First-principles data

| Crystal | Symmetry | System | Method | Remark | Result |
|---|---|---|---|---|---|
| divanadium nitride | P-31m, #162 | bound O–vacancy pair, with the vacancy on the V site,, O coordinated by 5 V and 2 N | r2SCAN | rough, from a coarse k-mesh | defect relaxation volume 0.6 Å3 |
| diamond cubic Si | Fd-3m | Bi on Si's site next to a vacancy of Si, in its lowest form at each charge | HSE06 | the spin is unsure | relaxation volume ΔV$_{rel}$ of the -1 charge state, Fermi energy at the valence band edge -1.9 Å3; ΔV$_{rel}$ (q = -1, E$_{F}$ = E$_{C}$) 1.0 Å3; strain derivative of the defect formation energy, dE_f/dε, for biaxial tension in the (001) plane, q = -1, E$_{F}$ at the VBM 14 meV/%; strain sensitivity of the defect formation energy under [110] uniaxial tensile stress, signed minimum over orientations (q = -1, Fermi level at VBM) 2 meV/%; max. dE_f/dε over orientations (uniaxial stress ∥ [110], tensile ε > 0, q = -1, E$_{F}$ = E$_{VBM}$) 12 meV/% |
| α-quartz silica | P3$_{2}$21, #154 | (Mg$_{Si}$–K$_{i}$) defect complex, lowest-energy configuration for each charge state | r2SCAN | depends on the cell's size; not checked against measurements | relaxation volume in charge state 0 45.8 Å3 |
| HZO | Pc, #7 | (Si$_{Hf}$–W$_{Hf}$) defect complex, ordered alloy, ground-state structure in each charge state | DD-r²SCAN | not checked against measurements | relaxation volume in charge state 0 -0.4 Å3 |
| iridium oxide | P4$_{2}$/mnm, #136 | He$_{i}$, ground-state configuration, He adjacent to 6 O and 2 Ir | r2SCAN | rough, from a coarse k-mesh | defect relaxation volume 1.9 Å3 |
| cubic yttrium oxide | - | (Sc$_{Y}$–V$_{Y}$) defect complex, in the lowest-energy configuration along its migration path | r2SCAN | a rival form or path lies close; an unsure charge correction; not checked against measurements | relaxation volume ΔV$_{rel}$ of the -3 charge state, Fermi energy at the valence band edge 5.6 Å3; ΔV$_{rel}$ (q = -3, E$_{F}$ = E$_{C}$) -7.4 Å3 |
| 4H-silicon carbide | - | (S$_{Si}$–V$_{Si}$) defect complex, in the lowest-energy configuration along its migration path | r2SCAN | a rival form or path lies close; not checked against measurements | relaxation volume ΔV$_{rel}$ of the +1 charge state, Fermi energy at the valence band edge -8.7 Å3; ΔV$_{rel}$ (q = +1, E$_{F}$ = E$_{C}$) -8.4 Å3 |
| niobium trialuminide | I4/mmm, #139 | bound B–vacancy pair, with the vacancy on the Al site,, most favorable of the nonequivalent Al sites, B surrounded by 4 Nb and 8 Al atoms | r2SCAN | rough, from a coarse k-mesh | defect relaxation volume -8.7 Å3 |